Ir4Sn3Pb5 (P-43m) by DFT-LDA -> Γ-point frequency of the computational cell's topmost phonon branch 162.9 cm-1, excess enthalpy over a mechanical mixture of Fm-3m IrSn2 and Fm-3m IrPb2 17.75 meV/atom
tetragonal Ca2CuAuN (P4/mmm) by r2SCAN+rVV10 -> calculated band-gap energy 0.00 eV
tetragonal MgTi2Sn (P4/mmm) by optB86b-vdW -> mean atomic volume 18.5 A^3/atom
monoclinic Ni4NbWAl6 (C2/m), in the Ti4NbWAl6 lattice by DFT (PBEsol) (remark: without LO-TO splitting) -> highest Γ-point phonon frequency 347 cm-1
AlBNP (P3m1), at 20 GPa by r2SCAN-L -> mean atomic volume 10.4 A^3/atom
cubic ZnNi2Sb (Fm-3m) by LDA (VWN) -> N(E) within ~0.2 eV of EF 0.359 states/eV per atom, average Fermi velocity 6.768 10⁵ m/s
CsRb3AuBr3 (Amm2) by PET-OMat-S (machine-learned potential) -> Voigt–Reuss–Hill shear modulus 5.50 GPa, VRH-averaged elastic modulus E 14.08 GPa, Γ-point frequency of the computational cell's topmost phonon branch 81.71 cm-1, excess enthalpy over a mechanical mixture of Cmmm Cs4AuBr3 and Cmmm Rb4AuBr3 2.957 meV/atom, Voigt-Reuss-Hill Poisson ratio ν_VRH 0.279, polycrystalline longitudinal sound velocity 2.182 km/s
rhombohedral KNbO3, (11-20) in-plane biaxial strain of -1% by DFT (PBEsol) -> energy relative to the unstrained structure 2.068 meV/atom, mean in-plane normal stress in the tension-positive convention -2.624 GPa
monoclinic PbCd2SeTe2 (Cm) by HSE06 hybrid DFT -> calculated band-gap energy 1.93 eV
tetragonal Y2ScRh3 (P4/mmm) by PET-OMAD-S (machine-learned potential) -> bulk elastic modulus 119 GPa
Nb2H (C222) by r2SCAN meta-GGA -> calculated density 7.923 g cm⁻³, ⟨dNN⟩ 1.943 Å, length of lattice vector a 3.396 Å, b lattice parameter 4.821 Å, unit-cell edge length c 4.784 Å, mean distance between the niobium site and the 2 closest atoms 1.943 Å
rhombohedral CsLi2AsBr6 (R-3) by optB88-vdW -> C33 27.64 GPa, C44 5.84 GPa, Voigt-Reuss-Hill Poisson ratio ν_VRH 0.300, polycrystalline longitudinal sound velocity 2.840 km/s, S-wave velocity of the polycrystalline material 1.518 km/s, θD from elastic constants 158.0 K
orthorhombic RbCa2Cl5 (Immm) by HSE06 hybrid DFT -> calculated lowest direct band-gap energy E_dir 6.149 eV
tetragonal CaZnMo2O8 (I-4) by MACE-MPA-0 (machine-learned potential) -> Γ-point frequency of the computational cell's topmost phonon branch 835.1 cm-1
cubic CaYAuAg (F-43m) by r2SCAN meta-GGA -> bulk resistivity at room temperature 15.7 μΩ cm
TiWP2 (P-3m1) by MACE-MPA-0 (machine-learned potential) (remark: without LO-TO splitting) -> highest Γ-point phonon frequency 427 cm-1